DFT-HSE06 run on InGaZnO4 (indium gallium zinc oxide) (No. 10), pair made of a Li-on-Zn substitution and a F-on-O substitution (LiZn–FO), cations ordered, energetically most favourable configuration at each charge (remark: not checked against measurements) finished: relaxation volume (charge 0) = -1.6 Å³, slope of the formation energy with tensile biaxial strain in the (001) plane (charge 0) = -31 meV/%, slope of the formation energy with tensile strain under uniaxial stress along [100] (charge 0) = -13 meV/%
DFT-PBEsol run on zinc-blende AlAs (F-43m), Si on Al's site next to a vacancy of Al, in the lowest form on its migration path (remark: not checked against measurements) finished: relaxation volume (charge -2, Fermi level at the valence band top) = -20.5 Å³, relaxation volume (charge -2, Fermi level at the conduction band bottom) = -13.0 Å³